Simulation summary

diffusion of H along the fcc Rh Σ5 (210)[001] symmetric tilt GB
functional: r2SCAN
remark: this method missed its lab check
energy of the substitutional H above the most stable state of H there: 1.03 eV
energy of the interstitial H above the most stable state of H there: 0.00 eV